Computed values

trigonal MoWS3Se [P3m1, #156] (-1.2% uniaxial strain parallel to [0001]) was studied in DFT (PBE), where its calculated minimum direct energy gap equals 1.309 eV.

monoclinic Na2CO3 (soda ash) [C2/m, #12] (+1% biaxial strain parallel to (010)) was studied in HSE06@PBE, where its calculated minimum direct energy gap equals 6.005 eV.

Within hybrid DFT (HSE06), diamond-cubic germanium [Fd-3m, #227] (at 3 GPa) (remark: doubtful: the step to a band edge, which was taken from another method's bands, may not hold here) is found to have a calculated minimum direct energy gap of 0.849 eV.

Within r²SCAN+D4, In5AlAs6 [Cm] (-3% uniaxial strain along [100]) is found to have a calculated minimum direct energy gap of 0.382 eV.

trigonal Cd2SeTe [P3m1, #156] was studied in HSE06@PBE, where its calculated minimum direct energy gap equals 1.002 eV.

Within PBE+D3(BJ), tetragonal SrK4Se2F2 [P4/mmm, #123] is found to have a calculated minimum direct energy gap of 1.316 eV.

In2GaAlO6 [R3] (-2.25% uniaxial strain along [1-100], other dimensions held) was studied in PBEsol+D3(BJ), where its calculated minimum direct energy gap equals 2.264 eV.

orthorhombic MoW2O9 [Cmmm, #65] was studied in DFT (PBEsol), where its calculated minimum direct energy gap equals 0.922 eV.

cubic dimagnesium stannide (at 4.5 GPa) was studied in DFT (r2SCAN), where its calculated minimum direct energy gap equals 2.408 eV. In the lab, Mg2Sn (Fm-3m) at ambient pressure shows a smallest direct gap of 1.2 eV.

trigonal GeSiO4 [P321, #150] (+1% biaxial strain parallel to (0001)) was studied in DFT (PBEsol), where its calculated minimum direct energy gap equals 3.829 eV.

A 2D sheet of MoWS4 was studied in LAK, where its calculated minimum direct energy gap equals 1.996 eV.

rhombohedral BiNbLi2O6 [R-3, #148] (+3% axial strain along [0001] at fixed cross-section) was studied in DFT (PBEsol), where its calculated minimum direct energy gap equals 1.573 eV.

Within GW (G0W0 from PBE), zinc blende gallium(III) phosphide [F-43m, #216] (keeping the AlP lattice) is found to have a calculated minimum direct energy gap of 2.785 eV. When unstrained GaP (zincblende, F-43m) is measured, the smallest direct gap is 2.8 eV (Γ15v to Γ1c).

Within HSE06@PBE, CsBiO2 [P4mm] is found to have a calculated minimum direct energy gap of 2.861 eV.

tetragonal Rb2PdCl4 (rubidium tetrachloropalladate(II)) [P4/mmm, #123] (+0.8% biaxial strain parallel to (001)) was studied in DFT (PBE), where its calculated minimum direct energy gap equals 1.566 eV.

Within GW (G0W0 from PBE), 1T-tin(IV) selenide [P-3m1, #164] is found to have a calculated minimum direct energy gap of 1.323 eV. When SnSe2 (P-3m1) is measured, the smallest direct gap is 1.97 eV (CdI2 type, single crystal, 77 K, allowed direct transitions, optical absorption edge).